Within LAK on r²SCAN geometries, an O atom (bonded to 2 In and 2 Zn; 3.35 Å from the defect) at an O vacancy holding one H (charge +1; as H on metal; the missing O was bonded to 1 In, 1 Ga and 1 Zn; nearest metals Ga at 1.8 Å, Zn at 2.1 Å, In at 2.4 Å, Zn at 3.0 Å and Ga at 3.5 Å) in amorphous form of InGaZnO4 (remark: such values missed their lab check; a learned potential made the glass; includes a lasting rearrangement of the glass) is found to have a NQCC C_Q for ¹⁷O of 1.97 MHz.